Computed values

Formula	Case	Theory	Remark	Lower limit of log10 of the uptake rate on Mo(110) over that on fluorinated SiO2 (250 °C)	Lower limit of log10 of the uptake rate on Mo(110) over that on fluorinated SiO2 (400 °C)	Lower limit of log10 of the uptake rate on Mo(110) over that on fluorinated SiO2 (550 °C)	Upper limit of log10 of the uptake rate on Mo(110) over that on fluorinated SiO2 (250 °C)	Upper limit of log10 of the uptake rate on Mo(110) over that on fluorinated SiO2 (400 °C)	Upper limit of log10 of the uptake rate on Mo(110) over that on fluorinated SiO2 (550 °C)
bare Mo(110) versus amorphous SiO2 with 4.1 F per nm²	initial uptake of MoCl5 after the inhibitor aniline (100 Pa; a layer with a one-molecule gap in each cell wherever it stays), precursor at 10 Pa	transition-state theory on r2SCAN+rVV10 (no better than guessing on published processes)	this method missed its lab check on sticking probabilities; first steps on ideal surfaces, not a film's selectivity; one patch of a glass that a learned potential made; the limits are for a further step that takes 1 s or no time; the slab has a lower form; this approach missed its lab check on selectivity; uptake on Mo(110) may be too high	10.7	9.4	8.6	13.8	14.8	15.4